First-principles data

Compound & Space group & Case & Theory & Remark & Smallest-magnitude principal value of the ²⁷Al hyperfine tensor [MHz] & ²⁷Al principal hyperfine constant A$_{ii}$ (middle in magnitude) [MHz] & Largest-magnitude principal value of the ²⁷Al hyperfine tensor [MHz] \\
\hline
θ-Al$_2$O$_3$ & - & F–F defect pair (F$_\text{O}$–F$_\text{O}$), charge -1, spin 1/2, on the O site with 3 Al at a mean 1.83 Å and the O site with 3 Al at a mean 1.79 Å, about C1 symmetry, nucleus: Al with 3 O at 1.79 to 1.85 Å and 1 Al at 2.46 Å, 2.46 Å from the atom with the most spin & HSE06 & the isotropic part lacks core polarization & 241 & 250 & 306 \\
wurtzite AlN & No. 186 & Ni substitutional on Al (Ni$_\text{Al}$), charge -1, spin 1, about Cs symmetry, nucleus: Al with 4 N at 1.84 to 1.91 Å, 3.09 Å from the atom with the most spin, mean of 2 alike & HSE06 & the isotropic part lacks core polarization & 4.48 & 4.76 & 6.73 \\